compound & symmetry & functional & onset of strong absorption (10 per μm) [eV] & reflectance at 589 nm [%] & refractive index at 589 nm & refractive index at 193 nm & extinction coefficient at 193 nm \\
\hline
ordered Sr$_{0.5}$Ca$_{0.5}$Te$_{2}$ & P4/nbm, tetragonal & r2SCAN meta-GGA & 1.836 & 35.41 & 3.333 & 1.483 & 1.958 \\